DFT results

Crystal	Symmetry	System	Functional	Remark	Result
SeTe3Th2	P2_1/m	-	HSE06 hybrid DFT	-	calculated least direct gap 0.45 eV; calculated band gap with spin-orbit coupling 0.13 eV
BrGd3O8Si2	Ima2	-	r2SCAN meta-GGA	-	bulk modulus 105 GPa
La3ThNb8Al16	I4/mmm	-	r2SCAN meta-GGA	-	shear modulus 64 GPa; Young's modulus 160 GPa
SSeTa(0001) surface	R3m	-	r²SCAN+rVV10	-	surface energy 0.2 J/m²
As8O35Sr20(100) surface	P1	-	r2SCAN meta-GGA	may be polar	surface energy 0.8 J/m²
Be4BPS4	R3m	(11-20) surface	r2SCAN meta-GGA	-	ionization potential 5.4 eV
Ta3Sb5O16	P-1	-	r2SCAN meta-GGA	-	energy above competing phases 3 meV/atom
KLi2NbS4(101) surface	I-42m	against: InP	band alignment (HSE06, as a correction to r²SCAN+rVV10)	about 1.5 eV more on a face of like energy	barrier for holes from InP by HSE06 at the most stable face 0.05 eV